Computed values

formula	case	method	remark	result
Σ3 (111)[1-10] symmetric tilt grain boundary in bcc W	uniaxial strain along the GB normal at 0 K with no lateral strain, 30-site bicrystal supercell, shortest dimension 4.5 Å, 14 Å between GBs, E_cut = 450 eV, zero strain at the clean bicrystal length, positive in tension	DFT-r2SCAN	not fully relaxed	stress along the loading direction at 24% strain 29.9 GPa
perfect crystal of CsCl-type NiAl	tension normal to (111) at 0 K, lateral lattice fixed, no shear, smallest cell so no slip is possible, tensile stress positive	DFT-PBEsol	-	stress along the loading direction at 30% strain 27.6 GPa; stress along the loading direction at 33% strain 27.3 GPa